DFT results

## non-crystalline Ga-Zn oxide of metal composition Ga:Zn = 5:1, O atom (bonded to 2 Ga and 1 Zn at 1.82 to 1.99 Å) (the higher in coupling of 2 such), quenched structure 3, no defects
r2SCAN with semicore states results
remark: such values missed their lab check; a learned potential made the glass
nuclear quadrupole coupling constant C_Q of ¹⁷O: 6.30 MHz

## H_i in a-In-Mg-O (In:Mg = 5:1)
r2SCAN meta-GGA results
remark: a learned potential made the glass; not checked against measurements; leaves out levels buried in the valence band; some of its traps are shallow in r2SCAN, and may ionise in a larger cell
SD of the filled KS defect eigenvalue over sites, q = -1, OH plus trapped electron pair: 0.32 eV

## baddeleyite-type HfO2, (La_Hf–W_Hf) defect complex, charge +2, spin 1/2, about C1 symmetry, nucleus: Hf with 7 O at 2.01 to 2.24 Å, 2.22 Å from the atom with the most spin
HSE06 hybrid DFT results
remark: the isotropic part lacks core polarization
smallest-magnitude principal value of the ¹⁷⁷Hf hyperfine tensor: -7.95 MHz
intermediate-magnitude principal value of the ¹⁷⁷Hf hyperfine tensor: -8.13 MHz
¹⁷⁷Hf A-tensor eigenvalue of largest magnitude: -9.34 MHz

## Hacac adsorbed on Al/Cu-terminated η2-CuAl(001) (axes b < c < a), Hacac: acetylacetone (enol)
RPBE//rev-vdW-DF2 results
remark: the same calculation in rev-vdW-DF2 missed its lab check on binding energies
G_ads (harmonic), 10 Pa, 200 °C: 0.47 eV
G_ads (harmonic), 10 Pa, 300 °C: 0.78 eV
G_ads (harmonic), 10 Pa, 400 °C: 1.09 eV

## boron-doped diamond (Fd-3m, 3.12% of C sites substituted, 5.5×10²¹ cm⁻³), periodically doped with neutral impurities, r2SCAN cell parameters from before doping, excluding SOC
r2SCAN meta-GGA results
remark: not checked against measurements
M_rms·V_cell for dopant scattering of holes (q = 1.25 Å⁻¹, states 0.82 eV from Ev): 56 eV Å³

## reaction RuCl2(CO)3* + Al* → RuCl(CO)3* + AlCl* on Ru(0001) precovered with 13.2 Al per nm², lateral cell area: 1.59 nm²
harmonic transition-state theory on optB88-vdW//rev-vdW-DF2 results
remark: the same calculation in rev-vdW-DF2 missed its lab check on clean surfaces' barriers; an adsorbed state may be short-lived; it may split as it lands; the surface itself rearranges; the search may have missed a lower arrangement of the layer; only an estimate, as no saddle converged; may be too fast, as any rise to the separated fragments isn't counted
200 °C forward rate constant per site at unit coverages, log10(k/s⁻¹): 10.8
300 °C forward rate constant per site at unit coverages, log10(k/s⁻¹): 11.3
400 °C forward rate constant per site at unit coverages, log10(k/s⁻¹): 11.6

## C on Ga's site near the interface of Al2O3 on GaN(0001), 3.3 Å into the GaN from interface 1, the Ga face, (0001), of GaN against Al2O3
HSE06 hybrid DFT results
remark: one site in one model; shallow levels aren't counted; includes a wider rearrangement of the stack
preferred charge state in the p-type limit (Fermi level at the GaN VBM): 4 e
stable charge state for the Fermi level at the GaN conduction band minimum: -1 e

## (0001)-oriented hexagonal La2O3 with a hydroxylated surface carrying 10.0 OH sites per nm², surface O atom (bonded to 3 La, and to Ti of the adsorbate; 1.0 Å below the adsorbate-free surface's top heavy atom) beside the adsorbed product of the step O-H* + TiCl4 → O-TiCl3* + HCl, areal coverage of 0.83 per square nanometer
PBEsol ΔSCF on r2SCAN+rVV10 geometries results
remark: its lab check passed, but had no case like this; one of several forms of this termination; the surface is metastable, as it has a lower form; the product may have lower forms; a little less sure, as it converged slowly
O 1s core ionization energy (relative to the vacuum level of the surface with no adsorbate, calibrated using one experimental peak): 533.66 eV

## ordered In0.25Al0.75P [P-43m], point defect Pd_i, ordered alloy
HSE06 hybrid DFT results
minimum Pd–P interatomic distance in charge state +1: 2.38 Å
minimum Pd–P interatomic distance in charge state 0: 2.52 Å

## non-crystalline Ga-Zn oxide of metal composition Ga:Zn = 2:1, H atom (of a hydroxyl; nearest O at 0.977 and 2.31 Å; its O has Ga at 1.89 Å (which has 4 O), Zn at 2.15 Å (4 O), Zn at 2.15 Å (5 O)) at interstitial H (charge +1; as a hydroxyl; nearest metals Ga at 2.3 Å, Zn at 2.6 Å, Zn at 2.6 Å, Ga at 3.1 Å and Zn at 3.1 Å)
HSE06 on r2SCAN geometries results
remark: such values missed their lab check, which had only other elements; a learned potential made the glass
C_Q(²H): 0.265 MHz
asymmetry parameter of the nuclear quadrupole interaction: 0.08

## reaction Sc(Me-amd)(Cp)* → Sc(Cp)* + Me-amd* on Sc/Si-terminated ScSi(010) (axes c < a < b), Me-amd: N,N'-dimethylacetamidinate
RPBE//rev-vdW-DF2 results
barrier height from the adsorbed reactant to the transition state: 1.54 eV

## V_O carrying 2 extra H atoms near the amorphous Al2O3/orthorhombic Hf0.5Zr0.5O2(100) interface, 0.0 Å from interface 1 on the amorphous Al2O3 side
HSE06 hybrid DFT results
remark: one site in one model; a lower structure may be missing; the passivant doesn't stay bonded at the defect; a nearby site is lower; a lower state of another sort isn't counted; its depth differs with its charge; not checked against measurements
ΔEr of passivation by H2 gas (ΔEr < 0 exothermic), EF = midgap of orthorhombic Hf0.5Zr0.5O2: -0.53 eV

## ordered AlSb0.5As0.5 [P-4m2], point defect P_i, ordered alloy, at the chemical-potential limit that minimizes the defect formation energy, μ_P = -0.98 eV referenced to the element
r2SCAN+rVV10 with HSE06 band edges results
remark: a lower state may be missing; not checked against measurements
charge-state +2 formation energy (EF at the VB maximum): 2.77 eV
charge-state +1 formation energy (EF at the VB maximum): 2.77 eV
charge-state 0 formation energy (EF at the VB maximum): 3.17 eV
charge-state -1 formation energy (EF at the VB maximum): 3.95 eV
defect formation energy at mid-gap: 3.17 eV

## added oxygen atom in amorphous Ni60Nb40, in one cell, at the highest saddle of the easiest endless path, with nearby atoms Ni 1.96, Nb 2.00, Nb 2.06, Ni 2.10, Nb 2.43 Å away
r2SCAN meta-GGA results
remark: a learned potential made the glass
imaginary mode frequency of O, lowest of three, host atoms frozen: 239 cm^-1
O vibrational frequency (host atoms fixed, middle of three modes): 254 cm^-1
highest of the three O vibrational frequencies with host atoms fixed: 609 cm^-1

## non-crystalline Ga-Zn oxide of metal composition Ga:Zn = 1:5, O atom (bonded to 1 Ga and 3 Zn at 1.83 to 2.27 Å), quenched structure 6, no defects
LAK on r2SCAN geometries results
remark: such values missed their lab check; a learned potential made the glass
nuclear quadrupole coupling constant C_Q of ¹⁷O: -3.67 MHz

## interstitial H near the interface of nitrided SiO2 on 4H-SiC(11-20), 1.4 Å into the amorphous SiO2 from interface 1, bonded to 1 N at charge +1, bonded to 1 Si at charge -1
r2SCAN meta-GGA results
remark: one site in one model; its depth differs with its charge; the same calculation in HSE06 missed its lab check
trap energy ET − EV for the +1/-1 transition, with EV of 4H-SiC: 2.16 eV

## beta-Ga2O3, (S_O–V_Ga) defect complex, Ga site: 4-fold O coordination, mean distance 1.84 Å, O site: 3-fold Ga coordination, mean distance 1.87 Å, net moment 0 μB (q = +1) and 1 μB (q = 0)
HISS results
remark: one charge is never the lowest (negative U); the same atoms are lower as another defect; it has rearranged away from the named sites
mass-weighted atomic displacement between the relaxed +1 and 0 charge states: 4.24 amu^½ Å
maximum atomic displacement between charge states +1 and 0: 0.58 Å

## alpha-quartz O2Si [P3221], (Mg_Si–V_O) defect complex, μ_tot(q = 0) = 0 μB, μ_tot(q = -1) = 1 μB, q = -1 in a metastable atomic configuration
DD-r2SCAN results
remark: one vibration describes it poorly; from an extrapolated curve; such values missed their lab check
Huang–Rhys factor S for relaxation in charge state -1 from the geometry of charge state 0: 240

## amorphous In-Ga oxide (In:Ga = 1:1), O atom (neighbours Ga at 1.82 Å (which has 4 O), Ga at 1.84 Å (4 O), In at 2.24 Å (6 O); 1.98 Å from the defect) at an O vacancy (charge +2; the missing O was bonded to 1 In and 2 Ga; nearest metals Ga at 2.2 Å, Ga at 2.3 Å, In at 2.5 Å, Ga at 2.8 Å and Ga at 3.6 Å)
LAK ΔSCF on r2SCAN geometries results
remark: not checked against measurements; a learned potential made the glass; without the cell's charged background, about 0.2 eV higher per unit of positive charge
O 1s core-level binding energy shift relative to the O average in the defect-free film: 1.26 eV

## a Si vacancy near the interface of HfO2/SiO2 on Si(001), 1.7 Å into the Si from interface 1, the upper (001) face of Si against SiO2, at a site bonded to 4 Si
TASK results
remark: one site in one model; a nearby site is lower; a lower state of another sort isn't counted; the defect moves or rebonds away from this site; includes a wider rearrangement of the stack; the same calculation in HSE06 missed its lab check
effective correlation energy U for defect charge q = +1: 0.20 eV
effective correlation energy U for defect charge q = 0: 0.39 eV

## Si4O5N2 on Si(001), regular Si-Si bond with added F (charge 0; spin moment 1 μB; 0.9 Å into the Si from the interface; nearest its centre are F at 0.5 Å, Si at 1.9 Å and Si at 2.2 Å) in a stack
PBEsol on HSE06 geometries results
remark: atoms' shifts narrowly missed their lab check; one small model of the interface; a bond of the stack has broken
defect-induced Si 2p BE shift without final-state effects (mean of 2 atoms 3.2 Å from the defect center): -0.02 eV
initial-state O 1s BE with the defect minus that without it, for one atom 3.2 Å from the defect center: -0.09 eV
initial-state Si 2p BE with the defect minus that without it, for one atom 3.4 Å from the defect center: 0.10 eV
initial-state O 1s BE with the defect minus that without it, for one atom 3.9 Å from the defect center: 0.06 eV
defect-induced initial-state Si 2p binding-energy shift for one atom 3.9 Å from the defect center (lower-valued of 2 site types at that distance): -0.10 eV
initial-state Si 2p BE shift due to the defect for the atom with the higher of 2 distinct values 3.9 Å from its center: 0.05 eV

## CuAl2 [I4/mcm], W-O pair (W on Al's site and interstitial O), θ phase structure, 96-site supercell, 2.22 Å apart, sharing no host neighbours, O beside 3 Al
r2SCAN meta-GGA results
change in relaxation volume upon pair formation: 2.8 Å³
greatest distance moved by a host atom: 0.22 Å
nearest W–Cu separation: 2.59 Å
distance of the tungsten atom from its nominal lattice position: 0.32 Å
nearest O–Al separation: 1.86 Å

## bare iridium (111) substrate, band of the symmetric Ir-O stretch of OH bonded to two Ir (one mode per cell) at the reacting site before the step OH* → O* + H* (earlier: OH is adsorbed alone), A_cell = 1.0 nm²
GGA-PBEsol results
remark: such values missed their lab check in r2SCAN+rVV10
harmonic frequency: 437 cm^-1

## non-crystalline In-Zn oxide of metal composition In:Zn = 5:1, O atom (bonded to 3 In; to 4 In without the defect; 2.02 Å from the defect) at an O vacancy holding one H (charge +1; as H on metal; the missing O was bonded to 3 In; nearest metals In at 1.9 Å, In at 2.0 Å, In at 2.1 Å, Zn at 3.5 Å and In at 3.5 Å)
LAK on r2SCAN geometries results
remark: such values missed their lab check; a learned potential made the glass
nuclear quadrupole coupling constant C_Q of ¹⁷O: -3.45 MHz

## non-crystalline In-Zn oxide of metal composition In:Zn = 1:5, O atom (bonded to 4 Zn; 2.84 Å from the defect) at an O vacancy holding one H (charge +1; as H on metal; the missing O was bonded to 2 In and 1 Zn; nearest metals Zn at 2.0 Å, In at 2.1 Å, In at 2.5 Å, Zn at 2.8 Å and Zn at 3.2 Å)
r2SCAN meta-GGA results
remark: such values missed their lab check; a learned potential made the glass
nuclear quadrupole coupling constant C_Q of ¹⁷O: -1.99 MHz
asymmetry parameter of the nuclear quadrupole interaction: 0.25

## HI adsorbed on (112)-oriented, Si-terminated tetragonal MoSi2 after prior adsorption of 6.5 I atoms/nm², lateral cell area: 1.24 nm²
rev-vdW-DF2 results
remark: this method missed its lab check on clean surfaces; the surface itself rearranges; the layer has a lower arrangement that the search missed
chemisorption or physisorption energy (negative if bound): -0.28 eV

## non-crystalline In-Zn oxide of metal composition In:Zn = 1:2, Zn atom (bonded to 3 O; 3.99 Å from the defect) at an O vacancy with one H 2.6 Å away (charge -1; as H on metal; the missing O was bonded to 2 In and 1 Zn; the metals nearest to the vacant site are Zn at 1.7 Å, In at 1.7 Å, In at 1.9 Å, In at 3.2 Å and Zn at 3.7 Å)
LAK on r2SCAN geometries results
remark: such values missed their lab check; a learned potential made the glass; metals trap two of the electrons, and in HSE06 such forms are almost never as stable as charge +1
⁶⁷Zn C_Q: 49.8 MHz

## post-reaction complex for the gas-phase ligand metathesis NbH2F3 + AlH3 → NbH3F2 + AlH2F, total electron spin 0
PW6B95-D3(BJ)//ωB97X-D3(BJ) results
remark: not checked against measurements
enthalpy change from the free reactants at 298 K: -174.4 kJ mol⁻¹

## the reaction Pt(CH2CHCH2)2* → Pt(CH2CHCH2)* + CH2CHCH2* on Si-terminated PtSi(011) (axes b < a < c) precovered with 3.8 N(CH3)2 per nm², 1.58 nm² cell
rev-vdW-DF2 results
remark: this method missed its lab check on clean surfaces' barriers; it binds differently on the clean surface
difference in gas-referenced transition-state energy between the covered and clean surfaces (covered − clean): 1.74 eV

## hydroxylated alpha-phase Al2O3 (0001) with 15.3 × 10¹⁴ bridging OH groups per cm², Cl atom (bonded to Nb; accepting an H bond from O; one of 5 alike) of intact adsorbed NbCl5, areal coverage of 0.73 per square nanometer
r2SCAN ΔSCF on r2SCAN+rVV10 geometries results
remark: not checked against measurements; a bond of the surface opens
ΔBE Cl 2p3/2 vs. gaseous NbCl5 reference averaged over 5 Cl atoms bonded to Nb: -2.73 eV
initial-state Cl 2p3/2 core-level shift vs. Cl bonded to Nb in gas-phase NbCl5, averaged over 5 such atoms: -1.88 eV
chlorine 2p3/2 shift, final-state (screening) part, relative to Cl bonded to Nb in gaseous NbCl5, averaged over 5 such atoms: -0.85 eV

## bixbyite O3Y2, point defect Si_Y, 6-fold O-coordinated Y site, mean distance 2.28 Å, total magnetic moment 1 μB for q = 0 and 0 μB for q = -1, metastable configuration for q = 0
HSE06 hybrid DFT results
remark: it has rearranged away from the named sites; one charge is never the lowest (negative U); the host also self-traps holes; such energies were too low in their lab check
vertical emission energy for recombination of a valence band hole with the defect in charge state -1: 2.30 eV
optical ionization energy (vertical) for hole detrapping from charge 0: 5.22 eV

## aqueous [Fe(C2H8N2)(OH)(H2O)3]⁺, octahedral, quintet, ligand bound by 2 amine N; ligand, in any protonation state: ethylenediamine
ωB97M-V/SMD//B3LYP-D4 with 12 explicit outer waters results
total charge on the outer waters from IAO population analysis: 0.01 e